Simulation summary

DFT-r2SCAN run on In5MnZr (space group P4/mmm) finished: net magnetization = 0.0 Bohr magnetons per atom
r2SCAN+rVV10 run on Cs2RhVS4 (space group Fddd) finished: net magnetization = 0.0 Bohr magnetons per atom
r2SCAN+rVV10 run on V2MoTe6 (space group C2/m) finished: net magnetization = 0.0 Bohr magnetons per atom
DFT-r2SCAN run on Na3PdCr2S6 (space group C2/m) finished: net magnetization = 0.0 Bohr magnetons per atom
DFT-r2SCAN run on CoCr2Se4 (space group C2/m) finished: net magnetization = 0.0 Bohr magnetons per atom
DFT-r2SCAN run on CuF6Zn2 (space group P21/c) finished: net magnetization = 0.1 Bohr magnetons per atom
r2SCAN+rVV10 run on MnVSe4 (space group P2/m) finished: net magnetization = 0.7 Bohr magnetons per atom
r2SCAN+rVV10 run on Br6Na2NpTl (space group R3) finished: net magnetization = 0.4 Bohr magnetons per atom